Simulation summary

At the harmonic transition-state theory on rev-vdW-DF2 level, AlBrCl3* → AlCl3* + Br* on the Al-terminated D0₂₃ ZrAl3(110) surface (remark: this method missed its lab check on barriers; no saddle, as the path falls straight to the products; a reactant or product has no intact minimum) shows a log10 of the backward rate constant in s⁻¹ (300 °C, per site at unit coverages) of 7.7.
According to r2SCAN-D4/SMD//B3LYP-D4 with no outer waters, the aqueous conversion of [Ba(C2HO4)(H2O)7]⁺ (tricapped trigonal prismatic, singlet, ligand bound by 2 carboxyl O, protonated at carboxyl O) to [Ba(C2HO4)(H2O)6]⁺ (dodecahedral, singlet, ligand bound by 2 carboxyl O, protonated at carboxyl O) (balanced by liquid water; ligand, in any protonation state: oxalate) (remark: not checked against measurements) has a standard Gibbs energy change at 25 °C of 4.4 kJ/mol.
According to optB88-vdW//rev-vdW-DF2, the reaction Ir(EtCp)(cod)* → Ir(cyclo[CCH2CH2CHCHCH2CH2CH])(EtCp)* + H* on Ir(100) (cod: 1,5-cyclooctadiene) (remark: the same calculation in rev-vdW-DF2 missed its lab check) has an activation barrier from the adsorbed reactant of 0.69 eV and an energy of the transition state relative to the gas-phase reactant of -1.15 eV.
According to ωB97X-D3(BJ), the gas-phase abstraction W((CH3)3CN)2(N(CH3)2)2 + CH3 → W(CH3C(CH2)(CH3)N)((CH3)3CN)(N(CH3)2)2 + CH4 has a C-H distance (reacting bond in the first reactant) of 1.10 Å, a C-H Mayer bond order (reacting bond in the first reactant) of 0.96, a Hirshfeld charge on the W in the first reactant of 0.65 e and a Hirshfeld charge on the C at the reaction site in the first reactant of -0.12 e.
According to transition-state theory with Eckart tunneling on PBE0-D3(BJ)//ωB97X-D3(BJ), gas-phase ligand exchange between SnCl2 and GeH4 to form SnHCl and GeH3Cl (remark: not checked against measurements) has a log10 of the rate constant in cm³ molecule⁻¹ s⁻¹ (100 °C, high-pressure limit) of -25.5, a log10 of the rate constant in cm³ molecule⁻¹ s⁻¹ (200 °C, high-pressure limit) of -22.9, a log10 of the rate constant in cm³ molecule⁻¹ s⁻¹ (300 °C, high-pressure limit) of -21.2 and a log10 of the rate constant in cm³ molecule⁻¹ s⁻¹ (400 °C, high-pressure limit) of -19.9.
According to r²SCAN, Nb replacing Ti in titanium diboride (TiB2) (No. 191) (remark: not checked against measurements; may not be converged with the cell's size) has a solution energy (against bulk Nb and bulk Ti) of 0.84 eV.
According to RPBE on rescaled rev-vdW-DF2 geometries, Zn_Si defect 2.8 Å beneath the Si/Ti-terminated (131) surface of C54 TiSi2 (indexed with a < b < c) (remark: the same calculation in rev-vdW-DF2 missed its lab check on pure metals) has a substitution energy (Zn taken from solid Zn, Si returned to solid Si) of 1.06 eV and a segregation energy (from the like site 4.6 Å deep, negative if this site is favored) of -0.02 eV.
At the DD-PBE0 on HSE06 geometries level, the vacancy-Si pair (Vac_O–Si_Al) in theta-alumina (charge 0, spin 1/2, on the Al site with 4 O at a mean 1.77 Å and the O site with 3 Al at a mean 1.79 Å, about C1 symmetry, nucleus: Si with 3 O at 1.70 to 1.75 Å and 1 Al at 2.45 Å, part of the defect, 3.27 Å from the atom with the most spin) (remark: the isotropic part lacks core polarization) shows an isotropic ²⁹Si hyperfine coupling a of -397 MHz and an axial ²⁹Si hyperfine coupling b (A∥ = a + 2b) of -23.2 MHz.
At the r2SCAN on r2SCAN+rVV10 geometries level, 2H-WSe2 (P63/mmc) substitutionally doped with bromine to 6.7×10²⁰ cm⁻³ (2.08% of the selenium sites) (ordered uncharged dopants in a bulk layered crystal, r2SCAN+rVV10-optimized lattice of the undoped material, spin-orbit effects ignored) (remark: the same calculation in HSE06 missed its lab check) shows a calculated change in the band gap (undoped host with as many electrons in jellium) of -0.003 eV.
According to ωB97M-V//r2SCAN+rVV10, the etch step CHF3(g) → CHF2 (on 1 P) + F (on 1 In) (CHF3 breaking its C-F bond) on bare InP(110) (1.47 nm² cell) (remark: not checked against measurements) has an adsorption energy before reaction (negative if bound) of -0.37 eV and a reaction energy (from the separated reactants to the product) of -0.81 eV.
According to r2SCAN+rVV10, a Cl atom (in a molecule with no bond to the surface; bonded to 2 F) of intact adsorbed ClF3 on fluorinated monoclinic HfO2(-111), with 18.3 F per nm² (coverage 0.76 per nm²) (remark: the surface is metastable, as it has a lower form; partly dissociated, with a bond stretched by over 18%; a bond of the surface opens) has a shortest bond length Cl-F of 1.60 Å, a longest bond length Cl-F of 1.63 Å and a height above the adsorbate-free surface's top heavy atom of 1.2 Å.
At the PBEsol with a finer k-mesh on r2SCAN+rVV10 geometries level, a zero-bias junction of FE Hf0.5Zr0.5O2(001) (Pca2_1) with O-terminated RuO2(100) on both sides (8 cation planes thick, ordered alloy, rutile RuO2 strained to fit the film, abrupt single-domain model, polarization counted from cubic fluorite, with 1/2 H added for each outermost cation at its top interface, at the top electrode) (remark: the same calculation in r2SCAN+rVV10 missed its lab check; an electrode reconstructed; sensitive to spin; includes any change in the interface's bonding) shows a change in the electron barrier on polarization switching (pointing away from the electrode minus toward it) of 0.75 eV.